compound, system, functional, remark, result
decomposition of surface-bound SiH3SiH to SiH3* and SiH* on Ru/Si-terminated CsCl-type RuSi (110), -, optB88-vdW//rev-vdW-DF2, not checked against measurements; a bond is so stretched that an adsorbate may be little more than its pieces, reaction energy (each species adsorbed separately) 0.11 eV
"hydroxylated m-HfO2(-111) (2.3 terminal OH nm⁻², 2.3 bridging OH nm⁻²)", "reaction O-H* + O-Hf(NEt2)3* → (O)2Hf(NEt2)2* + HNEt2 (later ligand exchange; following O-H* + Hf(NEt2)4 → O-Hf(NEt2)3* + HNEt2; the grafted Hf is bonded to two O of the surface), 1.31 nm² simulation cell", r2SCAN+rVV10, not checked against measurements, "reaction energy (to the separated products) 1.22 eV; reaction energy (to the separated products, at the best site found) 0.60 eV; reaction energy (to the adsorbed products, before desorption) 0.28 eV; desorption energy of the gaseous product 0.94 eV"
surface step CH2CHCHCH2* + O* → CH2CHCCH2* + OH* on the (211) face of iridium, -, r2SCAN+rVV10//rev-vdW-DF2, not checked against measurements, reaction energy (each species adsorbed separately) 0.42 eV
surface step NH* + O* → OH* + N* over Al-terminated RuAl(100), -, optB88-vdW//rev-vdW-DF2, not checked against measurements, reaction energy (each species adsorbed separately) 0.29 eV
"surface reaction CH2NH_ads → CH2_ads + NH_ads on CoSi2(111), Si termination", -, RPBE//rev-vdW-DF2, not checked against measurements, reaction energy (each species adsorbed separately) 0.26 eV
SiCH3* + H* → CH4* + Si* on the Ni-terminated δ-Ni2Si(100) surface (b < a < c), -, rev-vdW-DF2, not checked against measurements; the surface itself rearranges, reaction energy (each species adsorbed separately) 0.12 eV
CH3CH2CH2CH_ads → CH3CH2CH2C_ads + H_ads on silicon-terminated TiSi2(111) with the C54 structure, -, rev-vdW-DF2, not checked against measurements, reaction energy (each species adsorbed separately) 0.08 eV
Si2H6* decomposition to 2 SiH3* over Si-terminated PtSi(011) in the b < a < c axis convention, -, optB88-vdW//rev-vdW-DF2, not checked against measurements, reaction energy (each species adsorbed separately) -1.50 eV
the reaction AlH(CH3)2Cl* → Al(CH3)2Cl* + H* on Al-terminated θ-CuAl2(001), -, optB88-vdW//rev-vdW-DF2, this method puts whole depositions too far uphill; an adsorbate has partly split, reaction energy (each species adsorbed separately) 0.19 eV
Pt(111) with 3.7 F per nm² on its terrace, "etch step *PtF2 + *F → PtF3(g) (the Pt is an adatom, and takes F from the terrace), 1.07 nm² cell", r2SCAN+rVV10, not checked against measurements; its electronic state is in doubt, "reaction energy (to the adsorbed products, before desorption) -0.22 eV"
amorphous phase of Al2SiO5, "reaction Si-O + NH3 → Si-NH2 + H-O of one molecule with one Si-O bond, attack on Si in one SiO4 unit, breaking a representative 1.61 Å bond to the O that bridges 1 Si and 1 Al at 150°", PBE0-D3(BJ) on r2SCAN+rVV10 geometries, the same calculation in r2SCAN+rVV10 missed its lab check on reaction energies; a learned potential made the glass; other bonds change too; the search is unsure in glasses with a metal; the attacked bond doesn't fully break, "reaction energy (from the free gas and the empty glass, negative if favourable) 1.44 eV"
CH3CCH(a) → CH3CC(a) + H(a) on the Co(0001) facet, -, optB88-vdW//rev-vdW-DF2, not checked against measurements, reaction energy (each species adsorbed separately) 0.24 eV
splitting of the PH adsorbate into hydrogen and phosphorus adatoms on the silicon-terminated (011) face of IrSi (unit-cell edges b < a < c), -, RPBE//rev-vdW-DF2, not checked against measurements, reaction energy (each species adsorbed separately) 0.09 eV
the reaction cyclo[C(CHC)CH(O)CHCCCH]* → cyclo[C(CH)CH(O)CHCCCH]* + C* on Ru(10-11), -, RPBE//rev-vdW-DF2, not checked against measurements, reaction energy (each species adsorbed separately) -0.23 eV
the reaction Mo(cyclo[CCHCHCHCH])CpCl2* → MoCpCl2* + cyclo[CCHCHCHCH]* on Mo(110), -, RPBE//rev-vdW-DF2, this method puts whole depositions too far uphill, reaction energy (each species adsorbed separately) 0.11 eV
formation of CH3CHC* and H* from adsorbed CH3CH2C on (010)-oriented ScSi with Sc/Si surface termination (Miller indices for c < a < b), -, optB88-vdW//rev-vdW-DF2, not checked against measurements; the program warned about an electronic state, reaction energy (each species adsorbed separately) -0.10 eV
O-terminated TiN(111) with 1 ML O on the sites of the next N layer and H on 1/3 of the O atoms, "reaction O-H* + butanal → O-(butanal·H)*, 0.93 nm² periodic slab model", rev-vdW-DF2//r2SCAN+rVV10, not checked against measurements, "reaction energy (from the separated reactants to the adsorbed products, with the surface annealed) -0.75 eV"
the reaction AlH3I* + TiI3* → TiHI3* + AlH2I* on Al-terminated Al3Ti(110), -, optB88-vdW//rev-vdW-DF2, this method puts whole depositions too far uphill, reaction energy (each species adsorbed separately) -0.40 eV
clean Si(001)-2×1, "reaction SiH3Cl(g) → SiH3* + Cl* (dissociative adsorption; the two halves go to facing atoms of two dimer rows) at whichever two nearby dimer atoms give the lowest path (bare Si and bare Si), 2.36 nm² cell", RPBE//r2SCAN+rVV10, "not checked against measurements; a state with two lone dangling bonds may have a lower, spin-polarized form", reaction energy (from the separated reactants to the product) -1.20 eV
reaction NiO(EtCp)* → Ni(EtCp)* + O* on Ni(111), -, RPBE//rev-vdW-DF2, this method puts whole depositions too far uphill, reaction energy (each species adsorbed separately) -0.24 eV
amorphous SiO2 with 4.1 Si-CH3 per nm², "etch step (*O)3Si(CH3) + HF(g) + H2O(g) → (*O)3SiF + CH4(g) + H2O(g) (HF replacing CH3, with H2O as the proton's relay), Si site with initial d(Si–O) = 1.62, 1.64, 1.67 Å and d(Si–C) = 1.85 Å, 1.45 nm² supercell", r2SCAN+rVV10, not checked against measurements; may include the release of crowding strain; one patch of a glass that a learned potential made; one site of one small amorphous model, "reaction energy (from the separated reactants to the separated products) -1.73 eV; reaction energy (from the separated reactants to the adsorbed products, before desorption) -2.11 eV; desorption energy of both gaseous products 0.38 eV"
CF3C(O)2CC(CF3)O(a) → CC(CF3)O(a) + CF3C(O)O(a) on the rhodium (211) surface, -, RPBE//rev-vdW-DF2, not checked against measurements, reaction energy (each species adsorbed separately) -2.61 eV
(001)-oriented Si with an otherwise H-saturated 2×1 surface reconstruction, "reaction SnCl2(g) → SnCl2* (addition to dangling bonds; the Sn atom bridges the two sites) at the two atoms of one dimer (bare Ge and bare Ge), computational cell spanning 2.36 nm^2", HSE06-D3(BJ)//r2SCAN+rVV10, not checked against measurements, reaction energy (from the separated reactants to the product) -1.42 eV
CH3N(CH2)CH2O(a) → CH3N(CH2)CHO(a) + H(a) on the Cu(111) facet, -, rev-vdW-DF2, not checked against measurements, reaction energy (each species adsorbed separately) -0.18 eV